DFT results

We ran rev-vdW-DF2 on the Al(acac)(CH3)2/Co(0001) adsorption complex (acac: acetylacetonate) and found that its change in zero-point energy upon adsorption is -0.06 eV, its Bader net charge Q_ads is -0.81 e, its change in work function due to adsorption of one adsorbate per 1.33 nm² is -0.58 eV and its harmonic ν_max of the adsorbate is 3017 cm-1.

When the gas-phase oxidative addition Ru(CH3)Cp(CO) + Si2H6 → Ru(SiH3)2(CH3)Cp(CO) is calculated with r2SCAN-D4//ωB97X-D3(BJ) (remark: the same calculation in ωB97M-V missed its lab check on transition metals' reaction enthalpies), the ΔrH(298 K) is -183.2 kJ mol⁻¹.

We ran transition-state theory on rev-vdW-DF2//r2SCAN+rVV10 on the reaction [C2F3O2]* + Ru(EtCp)2 → EtCp* + [C2F3O2]Ru(EtCp) (Ru(EtCp)2 = bis(ethylcyclopentadienyl)ruthenium) at a full inhibitor layer of CF3COOH (bound by CF3COOH + OH* → C2O2F3* + H2O; 3.4 per nm²) on non-crystalline SiO2 with 4.1 surface OH groups per square nanometer (1.45 nm² slab cell, gas phase at 10 Pa) (remark: not checked against measurements; from a constrained structure, not a true saddle; one patch of a glass that a learned potential made; the slab has a lower form; with estimated vibrations) and found that its log10 of the rate constant of the reverse reaction in s⁻¹ at 250 °C is 6.2 and its log10 of the reaction probability at 250 °C is -34.4.

We ran r2SCAN ΔSCF on r2SCAN+rVV10 geometries on a Si atom (in Cl5Si2; bonded to 3 Cl and Si) of reacted Si2Cl6 (split into Cl5Si2 (on O) and Cl (with no bond to the surface)) on amorphous HfO2 with 6.7 OH per nm² (coverage 0.84 per nm²) (remark: its lab check passed, but had no case like this; one small patch, and a learned potential made the glass; other products may be lower) and found that its Si 2p3/2 XPS binding energy referred to the vacuum level of the surface before adsorption and calibrated to a single measured peak is 107.44 eV.

We ran B2GP-PLYP-D3(BJ)//ωB97X-D3(BJ) on the gas-phase dissociative ionization e⁻ + SnO(OH)2 → SnO(OH)⁺ (rearranged) + OH + 2 e⁻ (remark: not checked against measurements) and found that its 0 K thermochemical limit for the reaction is 11.83 eV.

We ran r2SCAN+rVV10 on the reaction Si-O + HF → Si-F + H-O of one molecule with one Si-O bond in hydrogen-free a-SiOC containing 9 at.% carbon (Si42C10O64 cell) (at a typical Si–O–Si linkage of 131°, breaking bond 1.6 Å, target Si bonded to 3 O and 1 C, leaving O to 2 Si) (remark: this method missed its lab check on reaction energies; the glass is a bond-switching model; the attacked bond doesn't fully break) and found that its ΔE_rxn (vs. free molecule + empty glass, negative = favourable) is 0.52 eV.

When the point defect Au_{Ga} in indium gallium zinc oxide (space group #10) (Ga and Zn ordered in rows, charge +1, spin 1/2, about Cs symmetry, nucleus: Zn with 4 O at 1.95 to 2.00 Å, 2.0 Å from the atom with the most spin, mean of 2 alike) is calculated with r2SCAN on HSE06 geometries (remark: the isotropic part lacks core polarization), the ⁶⁷Zn Fermi contact parameter a is -12.2 MHz and the ⁶⁷Zn dipolar hyperfine coupling T (A∥ = a_iso + 2T) is 2.57 MHz.

When solid In(C4H10NO)(Me)2 (C4H10NO has SMILES CNCCC[O-]) (molecular crystal, space group P21, 2 formula units per primitive cell, hypothetical packing copied from the Ga analogue) is calculated with rev-vdW-DF2 (remark: the real compound may be bridged, and far less volatile), the density is 1.709 g/cm³, the lattice parameter along the unique axis is 7.245 Å and the lowest zone-center optical phonon frequency is 38 cm-1.

When the reaction N-H* + HfCpCl3 → N-Hf(C5H5)Cl2* + HCl (HfCpCl3 = trichloro(cyclopentadienyl)hafnium) at a full inhibitor layer of acetylacetone (enol) (bound by Hacac + NH2* → C5H7O2* + NH3; 3.4 per nm²) on NH2/NH-terminated amorphous Si3N4 (4.3 NH2/nm², 4.3 NH/nm²) (1.16 nm² slab cell, gas phase at 10 Pa) is calculated with transition-state theory on rev-vdW-DF2//r2SCAN+rVV10 (remark: not checked against measurements; from a constrained structure, not a true saddle; its edge-sharing tetrahedra may be unusually reactive; one patch of a glass that a learned potential made; the final products' energy is unknown; the slab has a lower form; with estimated vibrations), the log10 of the net rate per site in s⁻¹ at 150 °C, ignoring competing reactions is -64.4, the log10 of the net rate per site in s⁻¹ at 250 °C, ignoring competing reactions is -52.8 and the log10 of the net rate per site in s⁻¹ at 350 °C, ignoring competing reactions is -44.9.

We ran HSE06-D3(BJ)//r2SCAN+rVV10 on the reaction O-H* + HfCl4 → O-HfCl3* + HCl at a full inhibitor layer of aniline (bound by aniline + OH* → C6H6N* + H2O; 4.5 per nm²) on non-crystalline Al2O3 with 7.2 surface OH groups per square nanometer (supercell area of 1.11 nm²) (remark: not checked against measurements; from a constrained structure, not a true saddle; one patch of a glass that a learned potential made; other bonds change too; the slab has a lower form) and found that its apparent barrier (transition state vs. separated reactants) is 4.57 eV, its activation barrier relative to the adsorbed state is 5.01 eV and its ETS(inhibited) − ETS(uninhibited), each at its best site is 6.45 eV.

When the neutral hydrolysis of the Si–O bond of the borosilicate glass model cluster Si(OH)3–OB(OH)2 in water (3 additional explicit water molecules, pure water, associative mechanism) is calculated with ωB97M-V/SMD//B3LYP-D4 (remark: this method missed its lab check; in ωB97M-V/SMD it lies below a neighboring minimum, so is no barrier from that side), the ΔG_TS1 relative to the sum of the isolated reactants (Si–O bond making, T = 25 °C) is 46.2 kJ mol⁻¹ and the ΔG‡ for Si-O cleavage with H transfer via TS3 measured from the separated reactants at 25 °C is 72.7 kJ mol⁻¹.

We ran HSEsol on a vacancy of Si in ZrSiO4 (space group I41/amd) (in its lowest form at each charge) (remark: the same atoms are lower as another defect; a doubtful state; not checked against measurements) and found that its Ω_rel at q = 0 is 3.9 Å^3.